Computed values

cubic NbC(100)/orthorhombic SrCaSi(100)
functional: r2SCAN+rVV10
remark: this method failed a lab check: work of separation
ideal work of separation (W_sep): 0.87 J m⁻²

CaF2(111) covered by Pt(111)
functional: r2SCAN+rVV10
remark: this method failed a lab check: a work of adhesion's change between two substrates
separation work: 0.51 J m⁻²
work of adhesion (capped at twice the metal surface energy): 0.51 J m⁻²
equilibrium contact angle: 139 deg

layered boron nitride-type BN(0001) covered by NiAl(110)
functional: r2SCAN+rVV10
remark: this method failed its lab check
separation work: 0.34 J m⁻²
work of adhesion (capped at twice the metal surface energy): 0.34 J m⁻²
equilibrium contact angle: 146 deg

cubic NiAl(110)/tetragonal CuGaTe2(110)
functional: r2SCAN+rVV10
remark: this method failed a lab check: work of separation
ideal work of separation (W_sep): 1.18 J m⁻²